We ran DFT (PBEsol) on tetragonal Mn<sub>2</sub>Mo<sub>3</sub>Pt<sub>2</sub>Ni<sub>3</sub> (P4/mmm, no. 123) (in the Mn<sub>2</sub>Fe<sub>3</sub>Pt<sub>2</sub>Ni<sub>3</sub> lattice) and found that its average distance from each atom to its closest neighbor is 2.496 Å and its ⟨d<sub>NN</sub>⟩ (Mo site, 12-fold coordination) is 2.610 Å.
We ran DFT (r2SCAN) on Sr2CaMgCu4As4 (C2/m) (on the lattice of Sr2CaMgCu4P4) and found that its average distance from each atom to its closest neighbor is 2.548 Å and its ⟨d<sub>NN</sub>⟩ (As site, 3-fold coordination) is 2.333 Å.
When chalcopyrite cadmium tin phosphide (ε<sub>biax</sub> = +3% in the (001) plane, all other strains zero) is calculated with hybrid DFT (HSE06), the average distance from each atom to its closest neighbor is 2.579 Å, the shortest center-to-vertex distance in the Cd coordination polyhedron is 2.646 Å and the maximum distance from Cd to its first-shell neighbors is 2.646 Å.
When Ru3Mo3Ni2 (P4mm) (on the lattice of W3Mo3Ni2) is calculated with DFT (r2SCAN), the average distance from each atom to its closest neighbor is 2.621 Å and the ⟨d<sub>NN</sub>⟩ (Ru site, 12-fold coordination) is 2.703 Å.
When CoNiSi2 (P21) (+1.8% shear strain between [010] and [001]) is calculated with DFT (r2SCAN), the average distance from each atom to its closest neighbor is 2.313 Å, the shortest center-to-vertex distance in the Si coordination polyhedron is 2.286 Å and the maximum distance from Si to its first-shell neighbors is 2.777 Å.
When tetragonal Sc<sub>5</sub>RhPd<sub>4</sub> (P4/mmm, no. 123) (ε<sub>biax</sub> = +2% in the (100) plane, all other strains zero) is calculated with DFT (r2SCAN), the average distance from each atom to its closest neighbor is 2.873 Å, the shortest center-to-vertex distance in the Rh coordination polyhedron is 2.842 Å and the maximum distance from Rh to its first-shell neighbors is 2.842 Å.
When tetragonal Ti<sub>2</sub>Ag (I4/mmm, no. 139) (+1.5% axial strain along [100] at fixed cross-section) is calculated with DFT (r2SCAN), the average distance from each atom to its closest neighbor is 2.840 Å, the shortest center-to-vertex distance in the Ag coordination polyhedron is 2.918 Å and the maximum distance from Ag to its first-shell neighbors is 2.986 Å.
When Sr3Sc2O6 (I4/mmm) (+2.25% shear strain between [100] and [001]) is calculated with DFT (r2SCAN), the average distance from each atom to its closest neighbor is 2.140 Å, the shortest center-to-vertex distance in the Sc coordination polyhedron is 1.960 Å and the maximum distance from Sc to its first-shell neighbors is 2.073 Å.
We ran DFT (r2SCAN) on tetragonal NbAg<sub>3</sub> (P4/nmm, no. 129) (in the HfAg<sub>3</sub> lattice) and found that its average distance from each atom to its closest neighbor is 2.918 Å and its ⟨d<sub>NN</sub>⟩ (Nb site, 12-fold coordination) is 3.031 Å.
We ran rev-vdW-DF2 on a freestanding sheet of Sn<sub>2</sub>SeTe and found that its average distance from each atom to its closest neighbor is 2.864 Å, its z<sub>max</sub> − z<sub>min</sub> of the atomic positions is 9.205 Å, its cell length a is 4.373 Å, its cell parameter along the b axis is 4.503 Å and its mean first-shell distance at the Sn site is 2.890 Å.
When a sheet of Hf3TiS8 (-1.5% biaxial strain in its plane) is calculated with hybrid DFT (HSE06), the average distance from each atom to its closest neighbor is 2.481 Å, the z<sub>max</sub> − z<sub>min</sub> of the atomic positions is 2.986 Å, the shortest center-to-vertex distance in the S coordination polyhedron is 2.414 Å and the maximum distance from S to its first-shell neighbors is 2.545 Å.
We ran DFT (r2SCAN) on trigonal LaPtInO<sub>6</sub> (P312, no. 149) (in the LaPtAlO<sub>6</sub> lattice) and found that its average distance from each atom to its closest neighbor is 1.984 Å and its ⟨d<sub>NN</sub>⟩ (In site, 6-fold coordination) is 2.087 Å.
When orthorhombic Sc<sub>2</sub>Ni<sub>2</sub>Ge<sub>3</sub> (Cmcm, no. 63) (ε<sub>biax</sub> = -1.5% in the (001) plane, all other strains zero) is calculated with DFT (r2SCAN), the average distance from each atom to its closest neighbor is 2.455 Å, the shortest center-to-vertex distance in the Ni coordination polyhedron is 2.317 Å and the maximum distance from Ni to its first-shell neighbors is 2.859 Å.
When monoclinic CH<sub>3</sub>Br (P2<sub>1</sub>/c, no. 14) (in the CH<sub>3</sub>Cl lattice) is calculated with rVV10, the average distance from each atom to its closest neighbor is 1.266 Å and the mean first-shell distance at the Br site is 1.973 Å.
We ran DFT (r2SCAN) on tetragonal Mg<sub>2</sub>ZrAu (I4/mmm, no. 139) (in the Mg<sub>2</sub>ZrCu lattice) and found that its average distance from each atom to its closest neighbor is 2.887 Å and its ⟨d<sub>NN</sub>⟩ (Au site, 8-fold coordination) is 2.829 Å.
When monoclinic silver metavanadate (AgVO<sub>3</sub>) (C2/m, no. 12) (in the AgTaO<sub>3</sub> lattice) is calculated with DFT (r2SCAN), the average distance from each atom to its closest neighbor is 1.849 Å and the ⟨d<sub>NN</sub>⟩ (V site, 6-fold coordination) is 2.057 Å.
We ran DFT (r2SCAN) on Y2NiGa (P4/mmm) (on the lattice of Sc2NiGa) and found that its average distance from each atom to its closest neighbor is 2.789 Å and its ⟨d<sub>NN</sub>⟩ (Y site, 14-fold coordination) is 3.004 Å.
We ran DFT (r2SCAN) on monoclinic Pt<sub>2</sub>SbN<sub>3</sub> (P2<sub>1</sub>, no. 4) (in the Pt<sub>2</sub>AsN<sub>3</sub> lattice) and found that its average distance from each atom to its closest neighbor is 1.761 Å and its mean first-shell distance at the Sb site is 2.020 Å.
We ran DFT (r2SCAN) on monoclinic Ag<sub>8</sub>In<sub>3</sub> (C2/m, no. 12) (shear strain of +3.6% between the [100] and [010] directions) and found that its average distance from each atom to its closest neighbor is 2.885 Å, its shortest center-to-vertex distance in the Ag coordination polyhedron is 2.875 Å and its maximum distance from Ag to its first-shell neighbors is 3.045 Å.
When W2Pt3 (I4/mmm) (on the lattice of V2Pt3) is calculated with DFT (r2SCAN), the average distance from each atom to its closest neighbor is 2.676 Å and the ⟨d<sub>NN</sub>⟩ (W site, 12-fold coordination) is 2.711 Å.
We ran DFT (r2SCAN) on orthorhombic InAl<sub>2</sub>B<sub>2</sub>BiSb<sub>4</sub> (Imm2, no. 44) (shear strain of +0.75% between the [001] and [100] directions) and found that its average distance from each atom to its closest neighbor is 2.466 Å, its shortest center-to-vertex distance in the Bi coordination polyhedron is 2.699 Å and its maximum distance from Bi to its first-shell neighbors is 2.824 Å.
We ran DFT (r2SCAN) on monoclinic Zn<sub>2</sub>GaAl (C2/m, no. 12) (ε<sub>biax</sub> = +2.4% in the (001) plane, all other strains zero) and found that its average distance from each atom to its closest neighbor is 2.799 Å, its shortest center-to-vertex distance in the Al coordination polyhedron is 2.787 Å and its maximum distance from Al to its first-shell neighbors is 2.882 Å.
We ran HSE06+D3 on monoclinic C<sub>2</sub>H<sub>4</sub>O<sub>2</sub>SSe (Pc, no. 7) (-3% axial strain along [010] at fixed cross-section) and found that its average distance from each atom to its closest neighbor is 1.277 Å, its shortest center-to-vertex distance in the O coordination polyhedron is 1.432 Å and its maximum distance from O to its first-shell neighbors is 1.432 Å.
We ran r2SCAN+rVV10 on rhombohedral Ba<sub>2</sub>SBr<sub>2</sub> (R-3m, no. 166) (in the Pb<sub>2</sub>SBr<sub>2</sub> lattice) and found that its average distance from each atom to its closest neighbor is 3.078 Å and its ⟨d<sub>NN</sub>⟩ (Ba site, 6-fold coordination) is 3.082 Å.
We ran DFT (r2SCAN) on a freestanding sheet of HfZrS<sub>2</sub>Te<sub>2</sub> (uniaxially strained in-plane by +1.5%, normal to a shortest lattice vector, remaining dimensions unchanged) and found that its average distance from each atom to its closest neighbor is 2.664 Å, its z<sub>max</sub> − z<sub>min</sub> of the atomic positions is 3.732 Å, its shortest center-to-vertex distance in the S coordination polyhedron is 2.543 Å and its maximum distance from S to its first-shell neighbors is 2.589 Å.
When tetragonal Fr<sub>2</sub>AsOF<sub>5</sub> (I4mm, no. 107) (-2.4% axial strain along [110] at fixed cross-section) is calculated with hybrid DFT (HSE06), the average distance from each atom to its closest neighbor is 2.092 Å, the shortest center-to-vertex distance in the O coordination polyhedron is 1.655 Å and the maximum distance from O to its first-shell neighbors is 1.655 Å.
We ran hybrid DFT (HSE06) on cubic Ca<sub>2</sub>ScNbO<sub>6</sub> (Fm-3m, no. 225) (in the Sr<sub>2</sub>ScNbO<sub>6</sub> lattice) and found that its average distance from each atom to its closest neighbor is 2.157 Å and its ⟨d<sub>NN</sub>⟩ (Ca site, 12-fold coordination) is 2.859 Å.
We ran DFT (r2SCAN) on hexagonal VInO<sub>3</sub> (P6<sub>3</sub>/mmc, no. 194) (in the VGaO<sub>3</sub> lattice) and found that its average distance from each atom to its closest neighbor is 1.949 Å and its ⟨d<sub>NN</sub>⟩ (In site, 5-fold coordination) is 1.945 Å.
When Os3Pd4 (C2/m) (on the lattice of Fe3Pd4) is calculated with DFT (r2SCAN), the average distance from each atom to its closest neighbor is 2.610 Å and the ⟨d<sub>NN</sub>⟩ (Os site, 12-fold coordination) is 2.691 Å.
When delafossite copper gallium oxide (R-3m, no. 166) (shear strain of +1.12% between the [1-100] and [0001] directions) is calculated with hybrid DFT (HSE06), the average distance from each atom to its closest neighbor is 1.893 Å, the shortest center-to-vertex distance in the Cu coordination polyhedron is 1.859 Å and the maximum distance from Cu to its first-shell neighbors is 1.859 Å.
When tetragonal Ba<sub>2</sub>CaNAs (P4/mmm, no. 123) (in the Sr<sub>2</sub>CaNAs lattice) is calculated with DFT (r2SCAN), the average distance from each atom to its closest neighbor is 2.673 Å and the ⟨d<sub>NN</sub>⟩ (Ba site, 2-fold coordination) is 2.549 Å.
When cubic Ti<sub>3</sub>Cu (Pm-3m, no. 221) (in the Zr<sub>3</sub>Cu lattice) is calculated with DFT (r2SCAN), the average distance from each atom to its closest neighbor is 3.042 Å and the ⟨d<sub>NN</sub>⟩ (Ti site, 12-fold coordination) is 3.042 Å.